Computed values

MACE-MPA-0 (machine-learned potential) gives Mg2CdZn3O6 (P3m1, no. 156) a compression modulus of 157 GPa.
PBE gives NiZrF6 (Fm-3m, no. 225) a cell length a of 8.077 Å.
LDA predicts that WCoMo2 (C2/m, no. 12) has an electronic density of states near the Fermi level (within about 0.4 eV) of 0.992 states/eV per atom.
r2SCAN+D3(BJ) predicts that a sheet of PtTe (R-3m) (4 layers) has an electronic density of states near the Fermi level (within about 0.2 eV) of 0.454 states/eV per atom.
PBE+D3(BJ) predicts that a neutral S interstitial (S_{i}) in Mo3ReS4Te4 (Pm, no. 6) (24-atom cell, from the pure elements) has an E_form of 2.17 eV.
LDA predicts that a neutral vacancy on the W sublattice (VW) in NbW2MoS8 (P-6m2, no. 187) (36-atom cell) has an electronic density of states near the Fermi level (within about 0.4 eV) of 0.248 states/eV per atom.
HSE06@PBE gives Cd4Se3S (Cm, no. 8) a computed Eg of 1.45 eV.
PET-OMAD-S (machine-learned potential) gives SnC3Si8 (Cm, no. 8) a volume of 15.4 Å^3/atom.
PBEsol gives a (110)-oriented B2 MgRh surface (13.1 Å film) an electronic density of states near the Fermi level (within about 0.2 eV) of 0.774 states/eV per atom.
PBEsol+D3 predicts that S substituting for As (site 2 of 2) in In3NAs2 (P3m1) (25% S) has an electronic density of states near the Fermi level (within about 0.4 eV) of 0.217 states/eV per atom.
PBEsol gives PdSeS (P21/c) a volume of 19.4 Å^3/atom.
PET-OMat-S (machine-learned potential) predicts that CoIr2Si6 (Immm, no. 71) has a volume of 14.7 Å^3/atom.